Computed values

rev-vdW-DF2 + harmonic transition-state theory predicts that in-diffusion of B at ferromagnetic Ni(111) (θ_B = 2.1 atoms/nm², lowest surface minimum → lowest subsurface minimum ≤ 2.15 Å deep) (remark: not checked against measurements) has a log₁₀(k/s⁻¹) at 200 °C of 3.2, a log₁₀(k/s⁻¹) at 300 °C of 4.9 and a log₁₀(k/s⁻¹) at 400 °C of 6.1.
r²SCAN+rVV10//rev-vdW-DF2 gives Si3H8 on Ru/Si-terminated CsCl-type RuSi(110) precovered with 7.2 Cl atoms per square nanometre (0.97 nm² of surface per periodic cell) (remark: the same calculation in rev-vdW-DF2 missed its lab check on clean surfaces; the surface itself rearranges; the layer rearranges into a higher form than its reference, and a lower one may exist; it may split as it lands; an adsorbate has partly split; the clean surface was searched harder than the layer) a change in E_ads with respect to the pristine surface (positive = less strongly bound) of 2.00 eV.
HSE06-D3(BJ)//r²SCAN+rVV10 gives the etch step (*O)SiF3 + SF4(g) → *OSF3 + SiF4(g) (SF4 breaking the last Si-O back bond; once the site has reacted with 1 HF) on geminal-silanol-terminated α-quartz SiO2(0001) (9.7 OH nm⁻²) (computational cell spanning 1.44 nm² in the surface plane) a computed thin-slab bandgap (before the etch step, surface states included) of 7.45 eV, a position of the slab's highest filled level prior to reaction, with the vacuum level set to zero of -9.12 eV, a lowest unoccupied orbital energy of the initial slab on the absolute vacuum scale of -1.67 eV, a computed HOMO–LUMO gap of the thin slab after the step (including surface states, any gaseous product removed) of 6.20 eV, a vacuum-aligned highest occupied level of the product slab, free of gaseous products of -8.81 eV and a vacuum-referenced energy of the slab's lowest unoccupied state after reaction and desorption of any volatile product of -2.62 eV.
r²SCAN+rVV10 predicts that a surface Si atom (bonded to F and 2 Si, and to O of the adsorbate; 1.4 Å below the adsorbate-free surface's top heavy atom) beside reacted HCOOH (inserted into a surface Si-Si bond) on F–Si(100)(2×1) with one Si–F bond per dimer atom (surface concentration Γ = 0.85 nm⁻²) (remark: other products may be lower) has an interatomic distance between bonded Si and F atoms of 1.60 angstrom, a shortest Si–Si bond length of 2.32 angstrom, a maximum Si–Si bond length of 2.36 angstrom and a Si–O(ads) bond length of 1.64 angstrom.
HSE06-D3(BJ) on r²SCAN+rVV10 geometries predicts that parallel bilayer MoSi2N4, AbBcBbA BcCaCcB → AbBcBbA CaAbAaC sliding (out-of-plane pressure of 4 GPa, stacking labeled bottom to top, anions in uppercase) (remark: not checked against measurements) has a change in the electrostatic potential jump, upper minus lower vacuum of -473.2 mV and a magnitude of ΔP_2D/2 on switching (out-of-plane dipole per unit area) of 2.095 pC/m.
r²SCAN+rVV10 predicts that a free-standing (111) film of 6 cation layers cut from polar orthorhombic (Pca21) Hf0.5Zr0.5O2 (polar axis c, Hf and Zr in alternate planes, with 1 × (OH⁻ added on the positive face and H⁺ added on the negative face), doped with 2 N for O and 1 O vacancy per 45 Å² cell, dopants in the outermost cation layer at the polarization's positive face) (remark: not checked against measurements; includes a lasting rearrangement of the host) has an average number of cations bonded to N of 4, a mean distance from N to its bonded neighbours of 2.140 angstrom, an average Bader charge of N of -1.68 e, a mean number of cations bound to NH of 3, a mean bond length of NH of 2.26 Å and a mean Bader charge of NH of -1.23 e.
RPBE//r²SCAN+rVV10 gives the etch step (*N)(*O)2Si(NH2) + HF(g) + HF(g) → (*N)(*O)SiF(NH2) + *OH + HF(g) (HF breaking the Si-O back bond, with a second HF as the proton's relay) on a-Si2N2O with coverages of 1.7 nm⁻² for NH2, 3.4 nm⁻² for OH and 3.4 nm⁻² for NH (attack on the 1.63 Å bond of the Si with pre-reaction bonds to O (1.63, 1.64 Å) and N (1.71, 1.72 Å), in a cell of 1.18 nm²) (remark: not checked against measurements; its edge-sharing tetrahedra may be unusually reactive; one patch of a glass that a learned potential made; one site of one small amorphous model; the surface is metastable, as it has a lower form) a reaction energy from separated reactants to separated products of 0.01 eV and a relative energy of the adsorbed product state (separated reactants = 0) of -0.25 eV.
r²SCAN on HSE06 geometries gives a Cr atom occupying a Zr lattice site in baddeleyite (ZrO2) (charge +1, spin 1/2, about C1 symmetry, nucleus: Zr with 7 O at 2.03 to 2.30 Å, 3.13 Å from the atom with the most spin) (remark: hardly checked against measurements for such a metal; the isotropic part is numerically unsure by about 3 MHz; the isotropic part lacks core polarization; in a test radical the isotropic part was over 25% off the all-electron value) a ⁹¹Zr Fermi contact term A_iso of -20.7 MHz.
r²SCAN molecular dynamics predicts that one impact of a neutral 25 eV Ar atom on m-HfO2(001) (bare, reconstructed) (incidence along the normal, b = 1.72 Å to O at the top and b = 0.10 Å to Hf at depth 0.9 Å below the top, aimed 0.1 Å from the highest Hf atom, slab at 0 K) (remark: one trajectory, not a mean) has a maximum depth d_max of Ar below the topmost host atom (negative above it) of -0.58 angstrom, a shortest distance reached between the projectile and any hafnium atom of 1.57 angstrom, a shortest distance reached between the projectile and any oxygen atom of 2.04 angstrom, a largest kinetic energy acquired by a recoiling O atom of the target of 1.39 eV and a largest kinetic energy acquired by a recoiling Hf atom of the target of 10.28 eV.
ωB97M-V/SMD//B3LYP-D4 predicts that the aqueous cleavage of the Si-Sb bond of SiH2(OH)-SbH2 (a cluster model of antimony-doped silicon) by water (helped by H3PO4) (explicit solvation by 3 extra waters, 1 molar etchant, direct channel, not via an adduct) (remark: this method missed its lab check; the change with temperature is unreliable) has a Δ‡G at 80 °C (greatest increase from the reactants or any preceding local minimum) of 87.1 kJ mol⁻¹, a base-10 logarithm of the per-bond Eyring rate in s⁻¹ at 80 °C and an etchant concentration of 1 mol L⁻¹ of 0.0, a Δ‡G at 160 °C (greatest increase from the reactants or any preceding local minimum) of 103.5 kJ mol⁻¹ and a base-10 logarithm of the per-bond Eyring rate in s⁻¹ at 160 °C and an etchant concentration of 1 mol L⁻¹ of 0.5.
optB88-vdW//rev-vdW-DF2 predicts that CHC(O)O* on Ir(100) (remark: the same calculation in rev-vdW-DF2 missed its lab check) has a formation energy (gas-phase references: CH4, H2O, H2) of 2.12 eV.
DFT (r2SCAN) predicts that substitutional Mo on the Al sublattice at the Σ3 (112)[1-10] symmetric tilt boundary in L12 Al3Sc (solute coverage 0.61 atoms/nm²) (remark: not checked against measurements) has a segregation energy from the same sort of site in bulk Al3Sc (negative if bound) at the most stable site of -0.82 eV.
r²SCAN on r²SCAN+rVV10 geometries gives a C atom (bonded to 3 H and N; one of 6 alike) of intact adsorbed Al(NMe2)3 on bare Mo(110) (coverage 0.89 per nm²) a Bader atomic charge q(C) in the electronic ground state of 0.30 e, a Q_Bader of C (final state, incl. core-hole charge) of -0.78 e, an adsorbate's uptake of Bader electrons in response to core ionisation (overstates the charge transfer) of 0.58 and a full span of initial-state C 1s XPS shifts within the set of like atoms (highest − lowest) of 0.16 eV.
LAK + Landauer transport predicts that N at the Σ3 CSL twist boundary on the (110) plane of bcc W (interstitial occupancy, solute areal density of 2.35×10¹⁴ cm⁻²) (remark: the same calculation in r2SCAN missed its lab check on pure metals' clean boundaries; the functionals differ widely on the added resistance; may not be converged) has a RA_doped − RA_clean of -0.46 fΩ m², a specific resistance of 1.61 fΩ m², a mean electron reflectivity of 52.9 % and a Landauer conductance per unit cross-sectional area of 0.3293 ×10¹⁵ S/m².
hybrid DFT (HSE06) gives a complex of an Al atom occupying a Zn lattice site and a Cu atom occupying a Zn lattice site in wurtzite ZnO (minimum-energy configuration at every charge state) (remark: not checked against measurements) a defect relaxation volume for q = 0 of -1.8 Å3, a dE_f/dε for biaxial strain in the (001) plane, tension positive, q = 0 of 22 meV/%, a dE_f/dε for uniaxial stress ∥ [100] (ε > 0 in tension, q = 0, min. over orientations) of -4 meV/% and a highest slope of formation energy vs. tensile strain among defect orientations, uniaxial stress along [100], charge 0 of 12 meV/%.
PBEsol on rescaled r²SCAN geometries predicts that an unsupported Ø 1.17 nm nanowire with [2-1-10] axial orientation, made of VSi2 [P6_222, #180] (39 atoms per unit cell, composition V13Si26) (remark: partly reconstructed from the ideal cut) has a maximum atomic magnetic moment of 1.18 Bohr magnetons, a minimum atomic magnetic moment m_min (negative when opposite to the largest moment) of -0.04 Bohr magnetons and a net total of the atom-resolved magnetic moments (39-atom cell) of 1.03 Bohr magnetons.